First-principles data

Nd4Ni13B4 (space group Cmmm, No. 65) was studied in GGA-PBE, where its formation energy equals -0.33 eV/atom.

PbHgS2 (space group P3m1, No. 156) was studied in MACE-MPA-0 (machine-learned potential), where its formation energy equals -0.23 eV/atom.

Within r²SCAN, Y2Ag2MgSn (space group P3m1, No. 156) (remark: doubtful: it includes the strain energy of another functional's geometry) is found to have a formation energy of -0.40 eV/atom.

Within r²SCAN, NbC (space group P63mc, No. 186) (remark: doubtful) is found to have a formation energy of -0.17 eV/atom. In the lab, NbC (cubic face-centered, Fm-3m) shows a formation enthalpy of -33.7 kcal/mol.

NbWAl6 (space group Cmmm, No. 65) was studied in GGA-PBEsol, where its formation energy equals -0.27 eV/atom.

ordered Ga0.375Al0.625As (space group P3m1, No. 156) (P3m1 order with 38% unlike pairs) was studied in r²SCAN, where its formation energy equals -0.56 eV/atom.

CdHg2Se3 (space group Imm2, No. 44) was studied in GGA-PBEsol, where its formation energy equals -0.32 eV/atom.

PrBC (space group I4mm, No. 107) was studied in PET-OMat-S (machine-learned potential), where its formation energy equals 0.13 eV/atom.

NbSnSe3Te (space group P3m1) was studied in LDA, where its formation energy equals -0.38 eV/atom.

HfZrSO (space group P3m1, No. 156) was studied in SevenNet-0 (machine-learned potential), where its formation energy equals -1.75 eV/atom.

Within r²SCAN, Nb2CSn MAX phase (space group P63/mmc) is found to have a formation energy of -0.52 eV/atom.

matlockite-type BaFCl (space group P4/nmm, No. 129) was studied in PET-MAD-S 1.6 (machine-learned potential), where its formation energy equals -3.67 eV/atom.

ScInAl2As4 (space group I4/mmm) was studied in LDA (remark: doubtful: it includes the strain energy of another functional's geometry), where its formation energy equals -0.38 eV/atom.

Within SevenNet-0 (machine-learned potential), NiAl2 (space group P-3m1, No. 164) is found to have a formation energy of -0.35 eV/atom.

Within MACE-MPA-0 (machine-learned potential), MgSnO2 (space group P21/m, No. 11) (remark: doubtful: it includes the strain energy of another functional's geometry) is found to have a formation energy of -1.94 eV/atom.

VPtSe4 (space group P-3m1, No. 164) was studied in rev-vdW-DF2, where its formation energy equals -0.50 eV/atom.

Within SevenNet-0 (machine-learned potential), InAlGa2N3P (space group Pm, No. 6) is found to have a formation energy of -0.27 eV/atom.

Within r²SCAN, VNbCN (space group P-6m2, No. 187) (remark: doubtful: it includes the strain energy of another functional's geometry) is found to have a formation energy of -0.83 eV/atom.

Hf3GeO8 (space group Cmmm) was studied in SCAN (remark: doubtful: it includes the strain energy of another functional's geometry), where its formation energy equals -3.12 eV/atom.

HfZrSe4 (space group P-4m2) was studied in r²SCAN, where its formation energy equals -1.25 eV/atom.

Ga2B3N4As (space group Imm2, No. 44) was studied in MACE-MPA-0 (machine-learned potential) (remark: doubtful: it relaxed to a cell whose proportions differ from the given one's by over 8%), where its formation energy equals -0.28 eV/atom.

Ba2BiTaO6 (space group Amm2, No. 38) (started as Cm) was studied in GGA-PBEsol, where its formation energy equals -2.50 eV/atom.

Within r2SCAN+rVV10, TiWSi4 (space group Cmmm, No. 65) (remark: doubtful: it includes the strain energy of another functional's geometry) is found to have a formation energy of -0.37 eV/atom.

Within SevenNet-0 (machine-learned potential), Zr2NS (space group P4/mmm) is found to have a formation energy of -1.29 eV/atom.